Calculated properties

When SnRh2Zr2 (P4/mbm) is calculated with r2SCAN, the theoretical band gap with spin-orbit coupling is 0.00 eV.
We ran r2SCAN on Y2Ga3Al3B8O24 (P1) and found that its electron density of states mass is 3.4 m_e, its effective density of conduction states at 300 K is 1.5e+20 per cm³, its distance to the next conduction band is 0.13 eV, its hole mass is 9.3 m_e, its hole density of states mass is 10 m_e and its effective density of valence states at 300 K is 8.2e+20 per cm³.
We ran r2SCAN on Al6IrSi2 (P-62m) and found that its theoretical band gap with spin-orbit coupling is 0.00 eV.
When Pt2RhTe6 (P-31m) is calculated with r2SCAN+rVV10, the permittivity at 633 nm (ε1) is -1.1 and the permittivity at 633 nm (ε2) is 27.
When CoCa2O4 (Immm) is calculated with r2SCAN+U, the unscreened plasma energy of free electrons is 1.95 eV, the least unscreened plasma energy over polarisations is 0.38 eV, the lowest plasmon is 1.66 eV, the width of clear window above plasmon is 0.00 eV, the sunlight absorbed by an opaque piece is 69 % and the daylight through a 10 nm film is 63 %.
When BiGa (P-1) is calculated with HSE06, the theoretical band gap is 0.0 eV.
We ran r2SCAN on OsFeRbP2 (I-4m2) and found that its theoretical band gap is 0.0 eV.
We ran r2SCAN with spin–orbit coupling on LuRbO2 (P63/mmc) and found that its valence spin splitting is 0.00 meV, its valence spin splitting coefficient α is 0.00 eV Å, its conduction spin splitting is 0.00 meV and its conduction spin splitting coefficient α is 0.00 eV Å.
When 119Sn Mössbauer spectroscopy of SnPd6Sr2As (R-3m) is calculated with r2SCAN, the isomer shift against CaSnO3 or SnO2 (Sn) is 1.57 mm/s, the quadrupole splitting (Sn) is 2.12 mm/s, the field gradient Vzz (Sn) is -25.6 ×10²¹ V/m² and the field gradient's asymmetry (Sn) is 0.00.
When Y5Te5S2 (C2/m) is calculated with r2SCAN+rVV10, the mean interband ε2 from 800 to 2500 nm is 3.7.
We ran HSE06 on CdTl2F4 (I4/mmm) and found that its theoretical least direct gap is 4.86 eV, its theoretical band gap with spin-orbit coupling is 4.61 eV and its theoretical least direct gap with spin-orbit coupling is 4.70 eV.
When C12H30N2O7 (R3) is calculated with r2SCAN+rVV10, the energy above hull is 198 meV/atom, the cohesive energy is 4.13 eV/atom and the density is 1.39 g/cm³.
We ran HSE06 on alpha-LaB3O6 and found that its theoretical band gap is 7.4 eV.
When In4SbTe3 (I4/mmm) is calculated with r2SCAN+rVV10, the elastic constant (C11) is 98.6 GPa, the elastic constant (C12) is 30.0 GPa, the elastic constant (C13) is 30.5 GPa, the elastic constant (C33) is 94.8 GPa, the elastic constant (C44) is 17.9 GPa and the elastic constant (C66) is 18.9 GPa.
When TiBaLi2Se4 (I-42m) is calculated with r2SCAN+rVV10, the formation energy is -1.6 eV/atom.
When 237Np Mössbauer spectroscopy of NpAu2Rb2Te4 (C2/m) is calculated with r2SCAN+rVV10, the isomer shift against NpAl2 (Np) is 18 mm/s.